Calculated properties

Task: estimate the GGA-PBEsol result for a sheet of MoWReS5Se.
Answer: enthalpy of mixing from the two-dimensional end members Mo₂ReS₅Se and W₂ReS₅Se of the same structure type 4.963 meV atom⁻¹